At the r²SCAN level, YSc2Pt [Cmcm] shows a reflectance (450 nm) of 43 %, a reflectance (550 nm) of 46 %, a reflectance (633 nm) of 50 % and a reflectance (650 nm) of 51 %.

At the r2SCAN+U shifted to the HSE06 gap level, Co7O2(AsO6)(AsO4) [Imma] shows a refractive index at 589 nm (along a) of 2.05, a refractive index at 589 nm (along b) of 2.07 and a refractive index at 589 nm (along c) of 2.03.